Computed values

Task: estimate the LAK with a full core hole on r2SCAN geometries result for an O atom (neighbours Ga at 1.89 Å (which has 5 O), In at 2.07 Å (6 O), In at 2.28 Å (6 O), In at 2.52 Å (6 O)) in InGaZnO4 in the amorphous phase (quenched structure 1, no defects, broadening of 1 eV, energy axis shifted so the ZnO peak matches experiment) (remark: such values missed their lab check; a learned potential made the glass).
Answer: oxygen K-edge XAS onset (0.25 Mb cross-section threshold) 531.78 eV, E_centroid (O K-edge XAS, 528–548 eV) 538.52 eV, E_peak (O K-edge XAS, peak 1 of 3) 533.2 eV, energy of the 2nd of 3 maxima in the oxygen K-edge X-ray absorption spectrum 537.3 eV and O K-edge absorption peak energy (3rd of 3 peaks) 540.4 eV